Computed values

Within r²SCAN, a (01-18)-oriented surface of rhombohedral V3Ru4Si in R-3m, #166 is found to have a work function φ of 4.66 eV.
Within r2SCAN+U, rhombohedral TiNb3O6 in R-3, #148 is found to have a calculated smallest direct gap of 0.94 eV.
Within r2SCAN+U+rVV10, tetragonal CrO(PO4) in P4/n, #85 is found to have a maximum local magnetic moment of 0.83 Bohr magnetons, a magnetic polarization J of 0.15 T and an energy of the lowest non-ferromagnetic order relative to the ferromagnetic state of 1 meV per magnetic atom.
Mg5SeS4 in I4/mmm was studied in HSE, where its calculated smallest direct gap equals 3.68 eV.
Within r2SCAN+rVV10, the (21-30) surface of Th5RuSb3 in P63/mcm is found to have a work function φ of 3.64 eV.
Within PET-OMATPES scaled to r2SCAN, in a cluster expansion on structures that the potential relaxed and DFT didn't, Heusler Co2MnSb (pair: Co Mn) (remark: or higher) is found to have an order–disorder transition temperature from an MLIP-based cluster expansion scaled to DFT of 4000 K and a complete disordering temperature (MLIP-based cluster expansion, scaled to DFT) of 4000 K.
monoclinic Ca5P8 in C2/m, #12 was studied in derived from HSE06, and from the study of doping limits (r2SCAN, against HSE06's band edges), where its energy span from the hole-doping limit to the electron-doping limit equals 2.19 eV.
orthorhombic La3VO6 in Cmc2_1, #36 was studied in HSE (remark: the magnetic order is undecided), where its maximum local magnetic moment equals 1.44 Bohr magnetons, its magnetic polarization J equals 0.15 T and its energy of the lowest non-ferromagnetic order relative to the ferromagnetic state equals 0.0 meV per magnetic atom.
Within r²SCAN, triclinic Hf11N12 in P-1, #2 is found to have an elongation of the equilibrium crystal shape of 1.03, a Wulff shape flatness of 1.107, a relative area of the most exposed facet family in the Wulff construction of 36 %, an area-weighted mean surface energy from the Wulff construction of 1.61 J/m2, a formation energy ΔE_f for a 5 nm crystallite of -1.735 eV/atom and a sphericity Ψ of the equilibrium particle shape of 0.82.
Within r²SCAN, a (3 1 1)-oriented surface of G-phase Ti6Co7Al16 is found to have a surface energy γ of 2.16 J/m2.
A (0 1 0)-oriented surface of M-YTaO4 (atoms: as cut, against: SiC) was studied in band alignment (HSE06, as a correction to r2SCAN), where its HSE06 conduction band offset relative to cubic SiC equals 1.55 eV, its E_v(cubic SiC) − E_v at the HSE06 level equals 1.93 eV and its limiting injection barrier from cubic SiC (HSE06) equals 1.55 eV.
Within HSE, orthorhombic BaLu2Te4 in Pnma, #62 is found to have a calculated smallest direct gap of 1.33 eV.
tetragonal Y5NiS4 in I4/m, #87 was studied in r²SCAN, where its enthalpy of formation equals -1.89 eV/atom.
The (112) surface of CaPdIn5 in P4/mmm was studied in r²SCAN, where its non-dissociative H2S adsorption energy with the r2SCAN functional equals -0.49 eV.
Within r²SCAN, a (1 0 2)-oriented surface of orthorhombic NaYIrO4 in Pnma, #62 is found to have a work function φ of 4.54 eV.
A (10-10)-oriented surface of hexagonal IrB in P-6m2, #187 was studied in GGA-PBEsol, where its surface energy γ equals 2.21 J/m2.